{"compound": "MoOI* → MoI* + O* on Mo(321)", "method": "harmonic transition-state theory on rev-vdW-DF2", "remark": "this method missed its lab check on barriers", "log10 of the forward rate constant in s⁻¹ (200 °C)": 6.0, "log10 of the forward rate constant in s⁻¹ (300 °C)": 7.2, "log10 of the forward rate constant in s⁻¹ (400 °C)": 8.0, "log10 of the backward rate constant in s⁻¹ (300 °C, per site at unit coverages)": 7.8}
{"compound": "decomposition of adsorbed CCHCH(O)CCC to adsorbed CCCCHO and adsorbed CHC on the Ru(10-11) surface", "method": "harmonic transition-state theory on optB88-vdW//rev-vdW-DF2", "remark": "the same calculation in rev-vdW-DF2 missed its lab check on barriers", "log10 of the forward rate constant in s⁻¹ (200 °C)": 6.5, "log10 of the forward rate constant in s⁻¹ (300 °C)": 7.7, "log10 of the forward rate constant in s⁻¹ (400 °C)": 8.6, "log10 of the backward rate constant in s⁻¹ (300 °C, per site at unit coverages)": 0.6}
{"compound": "AlF2* → AlF* + F* on Rh(211)", "method": "harmonic transition-state theory on rev-vdW-DF2", "remark": "this method missed its lab check on barriers", "log10 of the forward rate constant in s⁻¹ (200 °C)": 4.7, "log10 of the forward rate constant in s⁻¹ (300 °C)": 6.1, "log10 of the forward rate constant in s⁻¹ (400 °C)": 7.1, "log10 of the backward rate constant in s⁻¹ (300 °C, per site at unit coverages)": 9.0}
{"compound": "the reaction MoI3* → MoI2* + I* on Si-terminated tetragonal MoSi2(112)", "method": "harmonic transition-state theory on rev-vdW-DF2", "remark": "this method missed its lab check on barriers", "log10 of the forward rate constant in s⁻¹ (200 °C)": 12.0, "log10 of the forward rate constant in s⁻¹ (300 °C)": 12.1, "log10 of the forward rate constant in s⁻¹ (400 °C)": 12.1, "log10 of the backward rate constant in s⁻¹ (300 °C, per site at unit coverages)": 10.0}
{"compound": "reaction Ir(EtCp)(cod)* → Ir(cod)* + (EtCp)* on Ir(111) precovered with 0.6 (EtCp) per nm²", "system": "1.61 nm² cell, cod: 1,5-cyclooctadiene", "method": "harmonic transition-state theory on optB88-vdW//rev-vdW-DF2", "remark": "the same calculation in rev-vdW-DF2 missed its lab check on clean surfaces' barriers; a lower path, on which other bonds change too, may exist; the saddle is mainly another motion than the bond's breaking; may be too fast, as any rise to the separated fragments isn't counted", "log10 of the forward rate constant in s⁻¹ (200 °C)": 1.1, "log10 of the forward rate constant in s⁻¹ (300 °C)": 3.2, "log10 of the forward rate constant in s⁻¹ (400 °C)": 4.7}
{"compound": "the reaction Mo((CH3)3CNH2)(NH2)* → Mo(NH2)* + (CH3)3CNH2* on Mo/N-terminated β-Mo2N(001)", "method": "harmonic transition-state theory on RPBE//rev-vdW-DF2", "remark": "an earlier saddle may be higher", "log10 of the forward rate constant in s⁻¹ (200 °C)": -0.1, "log10 of the forward rate constant in s⁻¹ (300 °C)": 2.2, "log10 of the forward rate constant in s⁻¹ (400 °C)": 3.8, "log10 of the backward rate constant in s⁻¹ (300 °C, per site at unit coverages)": 6.2}
{"compound": "reaction Ir(Me-amd)(CO)2* + H* → Ir(CO)2* + HMe-amd* on Si-terminated IrSi(011) (axes b < a < c)", "system": "HMe-amd: N,N'-dimethylacetamidine, Me-amd: N,N'-dimethylacetamidinate", "method": "harmonic transition-state theory on rev-vdW-DF2", "remark": "this method missed its lab check on barriers", "log10 of the forward rate constant in s⁻¹ (200 °C, per site at unit coverages)": 8.0, "log10 of the forward rate constant in s⁻¹ (300 °C, per site at unit coverages)": 8.8, "log10 of the forward rate constant in s⁻¹ (400 °C, per site at unit coverages)": 9.4, "log10 of the backward rate constant in s⁻¹ (300 °C, per site at unit coverages)": 2.3}
{"compound": "the reaction CH3CH2CHC* → CH3CHCHC* + H* on Si-terminated C49-TiSi2(021) (axes a < c < b)", "method": "harmonic transition-state theory on RPBE//rev-vdW-DF2", "log10 of the forward rate constant in s⁻¹ (200 °C)": 4.4, "log10 of the forward rate constant in s⁻¹ (300 °C)": 6.0, "log10 of the forward rate constant in s⁻¹ (400 °C)": 7.0, "log10 of the backward rate constant in s⁻¹ (300 °C, per site at unit coverages)": 6.9}
{"compound": "reaction Ta((CH3)3CN)(N(CH3)2)(NH2)* + H* → Ta((CH3)3CN)(NH2)* + HN(CH3)2* on N-terminated ε-TaN(10-11)", "method": "harmonic transition-state theory on rev-vdW-DF2", "remark": "this method missed its lab check on barriers; the saddle is only one stage's, and another may be higher; a much lower path may exist; DFT didn't follow the whole path", "log10 of the forward rate constant in s⁻¹ (200 °C, per site at unit coverages)": -8.9, "log10 of the forward rate constant in s⁻¹ (300 °C, per site at unit coverages)": -5.1, "log10 of the forward rate constant in s⁻¹ (400 °C, per site at unit coverages)": -2.5, "log10 of the backward rate constant in s⁻¹ (300 °C, per site at unit coverages)": 2.6}
{"compound": "the reaction Al(CH3)3Cl* → Al(CH3)2Cl* + CH3* on Al/Sc-terminated Al3Sc(111)", "method": "harmonic transition-state theory on optB88-vdW//rev-vdW-DF2", "remark": "the same calculation in rev-vdW-DF2 missed its lab check on barriers; an adsorbate has partly split", "log10 of the forward rate constant in s⁻¹ (200 °C)": 6.5, "log10 of the forward rate constant in s⁻¹ (300 °C)": 7.4, "log10 of the forward rate constant in s⁻¹ (400 °C)": 8.1}